According to r2SCAN on HSE06 geometries, an osmium-for-aluminum substitution (Os_Al) in wurtzite aluminum nitride (charge -1, spin 1, about C3v symmetry, nucleus: N with 3 Al at 1.87 Å and 1 Os at 2.17 Å, 2.17 Å from the atom with the most spin) has a quadrupole coupling eQVzz/h of ¹⁴N of 2.01 MHz and a net spin on the atom (in its Voronoi cell) of 0.030 electrons.
According to r2SCAN on HSE06 geometries, the magnesium-indium pair (Mg_Ga–In_Ga) in hexagonal gallium nitride (charge 0, spin 1/2, about C1 symmetry, nucleus: N with 3 Ga at 1.91 Å and 1 Mg at 2.05 Å, with the most spin) (remark: may not be the lowest state of this charge; the cell is far too small for this state; sensitive to the k-mesh) has a quadrupole coupling eQVzz/h of ¹⁴N of -1.58 MHz and a net spin on the atom (in its Voronoi cell) of 0.060 electrons.